Simulation summary

Al2SiO5 (amorphous), reaction Al-O + NH3 → Al-NH2 + H-O of one molecule with one Al-O bond, at the bond giving the lowest saddle point located by rev-vdW-DF2 on r2SCAN+rVV10 geometries (remark: barely checked against measurements; a learned potential made the glass; probably about 0.2 eV too low, to judge by coupled cluster on molecules; the search is unsure in glasses with a metal; the attacked bond doesn't fully break; includes the molecule's move from another atom, where it may react more easily) -> activation energy Ea from the lowest-energy pre-reaction state at the bond 1.40 eV
LiF(100), ligand transfer F* + CF3COOH → CF3COO* + HF, which hands CF3COO to a top Li atom (originally bonded to 5 F), 1.18 nm² surface cell by RPBE//r2SCAN+rVV10 (remark: r2SCAN+rVV10 missed its lab check on barriers; a lower path may exist; no saddle was found; the barrier may be largely the molecule's release from another site; the ligand ends on another atom) -> E(TS) − E(adsorbed state) 0.93 eV
amorphous Si2N2O with NH2, OH and NH surface densities of 1.7, 3.4 and 3.4 nm⁻², respectively, etch step (*N)(*O)2SiF + H2O(g) → (*N)(*O)SiF(OH) + *OH (H2O breaking the Si-O back bond), reacting Si (pre-reaction bonds Si–F 1.59, Si–O 1.62/1.62, Si–N 1.70 Å), 1.62 Å bond broken, 1.18 nm² slab cell by HSE06-D3(BJ)//r2SCAN+rVV10 (remark: r2SCAN+rVV10 missed its lab check on barriers; its edge-sharing tetrahedra may be unusually reactive; one patch of a glass that a learned potential made; one site of one small amorphous model; the surface is metastable, as it has a lower form) -> E_act (adsorbed reactants → TS) 1.65 eV, energy of the transition state with respect to the infinitely separated reactants 0.83 eV, reverse barrier 0.96 eV
a-SiO2 with an areal fluorine density of 4.1×10¹⁴ cm⁻², ligand transfer F* + BBr3 → Br* + BFBr2, which hands Br to a top Si atom (originally bonded to 3 O and 1 F), 1.45 nm² surface cell by RPBE//r2SCAN+rVV10 (remark: r2SCAN+rVV10 missed its lab check on barriers; one patch of a glass that a learned potential made; the surface is metastable, as it has a lower form) -> E(TS) − E(adsorbed state) 1.43 eV, ETS − E_separated reactants 1.83 eV, Ea,rev (from the adsorbed products) 1.02 eV, overall activation barrier including product desorption (maximum energy increase from any state to a subsequent one) 1.83 eV
adsorbate-free Al(111), reaction SiHMe3 → SiMe3* + H* (dissociative adsorption), 1.10 nm² surface cell by RPBE//r2SCAN+rVV10 (remark: r2SCAN+rVV10 missed its lab check on barriers) -> barrier height referenced to the adsorbed state 1.00 eV, ETS − E(separated reactants) 1.18 eV, reverse barrier 0.32 eV, overall energy barrier (largest rise from any state to a later one) 1.18 eV
Ge(100)-(2×1), with one H on each dimer atom, reaction Ge-H* + AlCl3 → Ge-AlCl2* + HCl (ligand exchange on a hydrogen-ended surface), 1.28 nm² cell by RPBE//r2SCAN+rVV10 (remark: not checked against measurements; a higher saddle may lie on the way; other bonds change too) -> barrier height referenced to the adsorbed state 1.27 eV, ETS − E(separated reactants) 1.31 eV, activation energy of the reverse reaction starting from the adsorbed products 0.51 eV, effective energy barrier including the desorption step (largest climb from any state to any later state) 1.31 eV
hydroxylated hexagonal La2O3(0001) surface with 10.0 OH/nm², reaction O-Zr(NEtMe)3* + H2O → O-Zr(NEtMe)2(OH)* + HNEtMe (co-reactant's ligand exchange; following O-H* + Zr(NEtMe)4 → O-Zr(NEtMe)3* + HNEtMe; the grafted Zr is bonded to one O and one OH of the surface), 1.20 nm² surface cell by r2SCAN+rVV10 (remark: this method missed its lab check on barriers; a higher saddle may lie on the way; the barrier may be largely the molecule's release from another site; the saddle covers only a later part of the step) -> barrier height referenced to the adsorbed state 0.08 eV, ETS − E(separated reactants) -0.78 eV, effective energy barrier including the desorption step (largest climb from any state to any later state) 1.21 eV
amorphous GeSe, reaction Ge-Ge + NH3 → Ge-NH2 + H-Ge of one molecule with one Ge-Ge bond, at one 2.6 Å bond picked as typical, with the attacked Ge bonded to 3 Se and 1 Ge, and the leaving Ge to 2 Se and 1 Ge at angles of 94° and 103° to the bond by r2SCAN on r2SCAN+rVV10 geometries (remark: barely checked against measurements; a learned potential made the glass; other bonds change too; probably about 0.2 eV too low, to judge by coupled cluster on molecules; includes the molecule's move from another atom, where it may react more easily; the attacked bond doesn't fully break) -> activation energy Ea from the lowest-energy pre-reaction state at the bond 1.93 eV
Si(111) capped by a monolayer of Br, one on each topmost Si, etch step (*Si)3SiBr + Cl(g) → Si-Cl-Si, with the radical bridging the two atoms whose bond has parted (Cl• breaking the Si-Si back bond), 1.15 nm² surface cell by HSE06-D3(BJ)//r2SCAN+rVV10 (remark: this method missed its lab check on barriers; a higher saddle may lie on the way; a lower path may exist; any barrier to the etchant's arrival is left out; semilocal DFT tends to lower or remove radicals' barriers; the gas has taken charge in one state, which semilocal DFT tends to put too low; the saddle covers only a later part of the step) -> E(TS) − E(adsorbed state) 1.03 eV
adsorbate-free Pt(111), reaction WCl4* → WCl3* + Cl* (further dissociation; following WCl5 → WCl4* + Cl*; the grafted W is bonded to three Pt of the surface), 1.07 nm² surface cell by r2SCAN+rVV10 (remark: not checked against measurements; its electronic state is in doubt) -> E_act 0.14 eV, reverse barrier 0.21 eV
β-Si3N4(0001) with 6.0 NH2 and 6.0 NH per nm², reaction N-Al(NH2)(OiPr)* + NH3 → N-Al(NH2)2* + iPrOH (co-reactant's ligand exchange; following N-H* + AlMe2(OiPr) → N-AlMe(OiPr)* + CH4 and then N-AlMe(OiPr)* + NH3 → N-Al(NH2)(OiPr)* + CH4; the grafted Al is bonded to one N and two NH2 of the surface), 1.50 nm² cell by rev-vdW-DF2//r2SCAN+rVV10 (remark: r2SCAN+rVV10 missed its lab check on barriers; other bonds change too) -> E_act (adsorbed reactants → TS) 1.56 eV
hydroxylated rutile SnO2(110), with 4.7 terminal OH and 4.7 bridging OH per nm², reaction O-SnCl3* + H2O → O-SnCl2(OH)* + HCl (co-reactant's ligand exchange; following O-H* + SnCl4 → O-SnCl3* + HCl; the grafted Sn is bonded to one O and one OH of the surface), 1.29 nm² cell by rev-vdW-DF2//r2SCAN+rVV10 (remark: r2SCAN+rVV10 missed its lab check on barriers; sensitive to the slab's thickness) -> barrier height referenced to the adsorbed state 1.02 eV, ETS − E(separated reactants) 0.39 eV, activation energy of the reverse reaction starting from the adsorbed products 0.19 eV, effective energy barrier including the desorption step (largest climb from any state to any later state) 1.14 eV
hydroxylated ZrO2(-111) of the monoclinic phase, with 4.5 bridging OH groups per nm², reaction O-H* + (O)2Zr(NEtMe)2* → (O)3Zr(NEtMe)* + HNEtMe (later ligand exchange; following O-H* + Zr(NEtMe)4 → O-Zr(NEtMe)3* + HNEtMe and then O-H* + O-Zr(NEtMe)3* → (O)2Zr(NEtMe)2* + HNEtMe; the grafted Zr is bonded to four O of the surface), 1.33 nm² supercell by HSE06-D3(BJ)//r2SCAN+rVV10 (remark: r2SCAN+rVV10 missed its lab check on barriers; may be largely strain) -> E_act, referenced to an intermediate 0.66 eV, Ea,rev (from adsorbed products) 0.47 eV
Si0.5Ge0.5(100)-(2×1), with one H on each dimer atom, etch step (*Si)SiH3 → *SiH + SiH2(g) (SiH2 leaving; once the site has reacted with 2 H2), at the Si that starts bonded to H at 1.48, H at 1.48, H at 1.49 and Si at 2.35 Å, whose 1.48 Å bond breaks, whose 2.35 Å bond breaks, 1.22 nm² cell by HSE06-D3(BJ)//r2SCAN+rVV10 (remark: r2SCAN+rVV10 missed its lab check on barriers; one random arrangement of the alloy; the products lie above the transition state; the saddle covers only part of the step) -> forward barrier height ΔE‡ 1.75 eV, overall Ea (max. rise from any state to a later one, incl. desorption) 2.85 eV
α-AlF3 (01-12) surface with one additional AlF3 unit on it, ligand transfer F* + AlCl(CH3)2 → Cl* + AlF(CH3)2, which hands Cl to the added Al atom (originally bonded to 5 F; already with 1 Cl in place of as many F), 1.92 nm² surface cell by ωB97M-V//r2SCAN+rVV10 (remark: r2SCAN+rVV10 missed its lab check on barriers; a higher saddle may lie on the way; a lower path may exist; the saddle covers only part of the step) -> E(TS) − E(adsorbed state) 2.68 eV, ETS − E_separated reactants 0.52 eV, Ea,rev (from the adsorbed products) 2.96 eV, overall activation barrier including product desorption (maximum energy increase from any state to a subsequent one) 2.73 eV
clean monoclinic HfO2(-111), reaction NH3 → NH2* + H* (dissociative adsorption), 1.31 nm² supercell by r2SCAN+rVV10 (remark: this method missed its lab check on barriers) -> E_act (adsorbed reactants → TS) 0.66 eV, barrier height measured from the separated reactants -0.79 eV, reverse barrier 0.01 eV
InAs (110) surface, otherwise clean, reaction CH3* → CH2* + H* (decomposition of an adsorbed fragment; the group's H moves to a surface As atom that is bonded to its site, and its C atom bonds to a surface In atom that is two bonds from its site) at two bonded surface atoms (In-CH3 and As-H), 1.57 nm² surface cell by r2SCAN+rVV10 (remark: this method missed its lab check on barriers) -> E_act 3.31 eV, reverse barrier 1.42 eV
otherwise adsorbate-free GaAs(110) slab with an applied in-plane strain of +3.0%, reaction H* + H* → H2(g) (recombinative desorption) at two bonded surface atoms (Ga-H and As-H), 1.44 nm² surface cell by HSE06-D3(BJ)//r2SCAN+rVV10 (remark: r2SCAN+rVV10 missed its lab check on barriers; a higher saddle may lie on the way) -> E_act 1.47 eV, activation energy of the reverse reaction starting from the adsorbed products 1.33 eV
hydrogen-terminated 4H-SiC(000-1) with one C-H bond per top-layer C atom, etch step (*Si)CH3 + *Si-H → *Si-*Si + CH4(g) (CH4 leaving, with a neighbour's H; once the site has reacted with 2 H2), 0.98 nm² surface cell by RPBE//r2SCAN+rVV10 (remark: r2SCAN+rVV10 missed its lab check on barriers; on the hexagonally stacked one of this polytype's two terraces) -> forward barrier height ΔE‡ 1.09 eV
otherwise H-covered InN(0001), reaction H2O(g) + C2H5* → OH* + C2H6(g) (exchange with a surface group; the molecule's H atom bonds to the surface group's C atom, and the rest of the molecule stays on the surface) at a surface In atom, H on three top atoms in four, a neighbouring In bears H, 1.30 nm² cell by ωB97M-V//r2SCAN+rVV10 (remark: not checked against measurements) -> barrier height referenced to the adsorbed state 1.06 eV, ETS − E(separated reactants) -0.12 eV, activation energy of the reverse reaction starting from the adsorbed products 1.03 eV
otherwise adsorbate-free AlAs(110), reaction H* + H* → H2(g) (recombinative desorption) at two bonded surface atoms (Al-H and As-H), 1.36 nm² supercell by RPBE//r2SCAN+rVV10 (remark: r2SCAN+rVV10 missed its lab check on barriers; a higher saddle may lie on the way) -> barrier height ΔE‡ 1.09 eV, Ea,rev (from adsorbed products) 1.08 eV
NiCl2(10-14), ligand transfer Cl* + BBr3 → Br* + BClBr2, which hands Br to a top Ni atom (originally bonded to 5 Cl), 1.44 nm² cell by RPBE//r2SCAN+rVV10 (remark: r2SCAN+rVV10 missed its lab check on barriers; a lower path may exist; the saddle may be that of another motion) -> E(TS) − E(adsorbed state) 0.93 eV, ETS − E_separated reactants 1.14 eV, Ea,rev (from the adsorbed products) 1.04 eV, overall activation barrier including product desorption (maximum energy increase from any state to a subsequent one) 1.14 eV
unterminated a-Al2O3 slab, etch step CCl4(g) → CCl3 (near the surface, with no covalent bond to it) + Cl (on 1 Al), with the surface's Al-O formed, where the CCl3 is held as a cation (CCl4 breaking its C-Cl bond), 1.11 nm² surface cell by rev-vdW-DF2//r2SCAN+rVV10 (remark: not checked against measurements; one patch of a glass that a learned potential made) -> E_act (adsorbed reactants → TS) 0.26 eV, energy of the transition state with respect to the infinitely separated reactants -0.38 eV, reverse barrier 0.11 eV, overall energy barrier (largest rise from any state to a later one) 0.26 eV
diamond(100)-2×1 with two F per surface dimer, one on each atom, etch step (*C)2(*CF)CF + F(g) → (*C)(*CF)CF2 + *C• (F• breaking the C-C back bond), 1.01 nm² surface cell by HSE06-D3(BJ)//r2SCAN+rVV10 (remark: this method missed its lab check on barriers; semilocal DFT tends to lower or remove radicals' barriers) -> E(TS) − E(adsorbed state) 3.26 eV, ETS − E_separated reactants 3.23 eV, reverse barrier 1.25 eV